First-principles data

ordered Hf$_{0.75}$Zr$_{0.25}$S$_{1.5}$Se$_{0.5}$ (Cm), biaxial ε$_{∥}$ = -1.2%, (100) plane / PBE+D3(BJ) / energy relative to the unstrained cell: 3.728 meV/atom / mean in-plane stress, positive in tension: -2.099 GPa
Au1 Br1 (P4$_{2}$/ncm), biaxial ε$_{∥}$ = +2.4%, (001) plane / PBE+D3(BJ) / electron effective mass: 0.92 electron masses
Zn3SSe2 (P3m1), +1% uniaxial strain along [1-100] / DFT-PBEsol / lowest optical phonon at the zone centre (negative if imaginary): 47.29 cm⁻¹
ZrSiO4 (Cmmm) / DFT-HSE06 / calculated smallest direct gap: 3.091 eV
hexagonal CdTe / PET-OMAD-S+D3(BJ) (machine-learned potential) / shear modulus (Hill average): 12.50 GPa / Young's modulus (Hill average): 34.30 GPa / elastic constant C11: 61.28 GPa / elastic constant C12: 38.91 GPa / elastic constant C13: 32.30 GPa / elastic constant C33: 72.79 GPa; vs measured: CdTe (F-43m): shear modulus 14.2 GPa; CdTe (cubic, F-43m): Young's modulus 36.52 GPa
Ta1 Ti1 W2 (Pmmm) / PET-MAD-S 1.6 (machine-learned potential) / bulk modulus: 186 GPa
GaAlAs2 (P3m1) / DFT-HSE06 / calculated smallest direct gap: 1.419 eV
rock salt SnP / PET-OMat-S (machine-learned potential) / bulk modulus: 66 GPa
3R-CuInO$_{2}$ / MACE-MPA-0+D3(BJ) (machine-learned potential) / shear modulus (Hill average): 29.91 GPa / Young's modulus (Hill average): 82.53 GPa / elastic constant C11: 151.4 GPa / elastic constant C12: 68.50 GPa / elastic constant C13: 87.40 GPa / elastic constant C33: 295.8 GPa
YInSi2O7 (C2) / DFT-r2SCAN (remark: doubtful: it includes the strain energy of another functional's geometry) / formation energy: -3.04 eV per atom
ordered Mg$_{0.75}$Cd$_{0.25}$S (P-43m), (111) plane strained biaxially by -4.5%, remaining dimensions unchanged / DFT-PBEsol / electron effective mass: 0.24 electron masses
Cd1 I1 Mg1 P1 (P3m1) / PBEsol+D3(BJ) / bulk modulus: 33 GPa
O1 Sc2 Se1 Te1 (P1) / MACE-MPA-0 (machine-learned potential) / bulk modulus: 46 GPa
CaZrO3 (P4mm) / DFT-PBE / density: 4.082 g/cm³ / mean distance to the nearest neighbour: 2.095 Å / lattice constant a: 4.052 Å / mean distance from the Ca site to its 4 nearest neighbours: 2.402 Å; vs measured: CaZrO3 (perovskite type, Pnma): density 4.621 g/cm³ (X-ray cell volume)
ordered Cd$_{0.5}$Zn$_{0.5}$S (R3m) / HSE06@PBE / calculated smallest direct gap: 2.371 eV
half-Heusler ScAuSn, +1.5% [001] uniaxial strain / DFT-PBE / density: 8.631 g/cm³ / mean distance to the nearest neighbour: 2.825 Å / shortest distance from Sn to its first shell of neighbours: 2.825 Å / longest distance from Sn to its first shell of neighbours: 2.825 Å / mean transverse strain: -0.502 %
W2ReO9 (P-3m1) / DFT-PBEsol (remark: doubtful) / mean distance from the Re site to its 6 nearest neighbours: 1.880 Å
Co3Ni3Cd2C2 (P4mm) / DFT-r2SCAN (remark: doubtful: it includes the strain energy of another functional's geometry) / energy relative to the Pmmm order: -28.20 meV/atom
corundum-type Mg4Ta2O9 (P-3c1) / HSE06@PBE / calculated band gap: 6.18 eV
tetragonal TlSe (I4/mcm) / MS2 / calculated band gap: 0.35 eV; vs measured: band gap 0.75 eV (tetragonal)
anatase TiO$_{2}$ (I4$_{1}$/amd) / rSCAN (remark: doubtful: it includes the strain energy of another functional's geometry) / energy relative to the Pbca structure: -5.37 meV/atom
ordered Cd$_{0.2}$Zn$_{0.8}$S$_{0.8}$Se$_{0.2}$ (R3m) / MACE-MPA-0 (machine-learned potential) / bulk modulus: 61 GPa
ZrNBr (Pmmn) / HSE06@PBE / calculated smallest direct gap: 3.117 eV
Ba2HfPbO6 (P4/mmm) / MACE-MPA-0 (machine-learned potential) / lowest optical phonon at the zone centre (negative if imaginary): 68.49 cm⁻¹